| crystal | case | theory | remark | stable charge state at the VBM of Si₀.₇₅Ge₀.₂₅ [e] | q (E_F at Si₀.₇₅Ge₀.₂₅ CBM) [e] |
|---|---|---|---|---|---|
| a Si vacancy near the interface of SiO2 on Si0.75Ge0.25(110) strained to Si | 6.5 Å into the Si0.75Ge0.25 from interface 2, at a site bonded to 2 Ge + 2 Si | TASK | one site in one model; shallow levels aren't counted | 0.00 | -1 |
| C on Si's site with added H near the interface of pseudomorphic Si0.75Ge0.25 on Si(001) | 3.4 Å into the Si0.75Ge0.25 from interface 1 | hybrid DFT (HSE06) | one site in one model; shallow levels aren't counted | 0.00 | -1 |